Formula  Case  Functional  Remark  ⁷¹Ga quadrupolar coupling constant C_Q [MHz]
amorphous gallium zinc oxide with an atomic Ga:Zn ratio of 5:1  Ga atom (bonded to 4 O; 3.97 Å from the defect) at an O vacancy (charge +2; the missing O was bonded to 2 Ga and 1 Zn; nearest metals Zn at 2.1 Å, Ga at 2.4 Å, Ga at 2.6 Å, Ga at 2.9 Å and Ga at 3.2 Å)  HSE06 on r²SCAN geometries  such values missed their lab check; a learned potential made the glass  -22.3